Computed values

Task: estimate the r2SCAN+rVV10 result for the reaction Bi(CH3)3(g) → Bi(CH3)2* + CH3* (dissociative adsorption; Bi(CH3)2 goes to the Sb atom and CH3 to the Ga atom) at two bonded surface atoms (bare Ga and bare Sb) on clean GaSb(110) (1.58 nm² cell).
Answer: Bi-Sb distance at the transition state (a bond that the reaction forms) 3.45 Å, C-Ga distance at the transition state (a bond that the reaction forms) 2.08 Å, Bi-C distance at the transition state (a bond that the reaction breaks) 3.01 Å and lower bound on the transition state's imaginary frequency 89 cm-1